1. cubic CsHgCl<sub>3</sub> (Pm-3m), uniaxial ε_[110] = +1.5%, ε<sub>⊥</sub> = 0: MACE-MPA-0 (machine-learned potential) (remark: without LO-TO splitting) highest zone-center phonon 184 cm-1
2. PdTiSi2 (Pmn21), on the lattice of PdNiSi2: DFT-PBEsol density of states within about 0.2 eV of the Fermi level 0.399 states/eV per atom
3. Li<sub>7</sub>Ge<sub>2</sub> (Cmmm): DFT-PBE formation energy -0.33 eV/atom
4. Ni<sub>8</sub>GeSi<sub>7</sub> (Cm): GFN1-xTB (tight binding) (remark: doubtful: it relaxed to a cell whose proportions differ from the given one's by over 8%) volume 13.9 Å³/atom
5. NaV<sub>3</sub>S<sub>2</sub>O<sub>14</sub> (R32): PBE+U volume 13.4 Å³/atom
6. forsterite (Mg2SiO4) (Pnma): TPSS (remark: doubtful: it includes the strain energy of another functional's geometry) formation energy -2.92 eV/atom [expt.: formation enthalpy -2174 kJ/mol, or -3.2189 eV/atom (298 K)]
7. CuGe<sub>2</sub>N<sub>3</sub> (Cmc2<sub>1</sub>), under biaxial strain of -0.8% in the (001) plane: DFT-PBEsol calculated band gap 0.00 eV
8. CdPb<sub>5</sub>O<sub>6</sub>, ultrathin sheet: DFT-PBEsol electron affinity 2.28 eV
9. hafnium titanate (P-42<sub>1</sub>m), [100] axis strained uniaxially by +1%: rev-vdW-DF2 hole mass (harmonic mean over directions) 2.293 m_e, energy relative to the unstrained cell 0.465 meV/atom, uniaxial stress, positive in tension 1.346 GPa
10. Pb<sub>4</sub>S<sub>3</sub>Te (P1): DFT-PBE energy relative to the C2/m order -0.029 meV/atom
11. InGa<sub>3</sub>AlP<sub>5</sub> (R3m): DFT-PBEsol electron effective mass 0.16 m_e
12. Fe<sub>2</sub>Ni (I4/mmm), pressurized to 4.5 GPa: DFT-PBE change in volume -2.571 %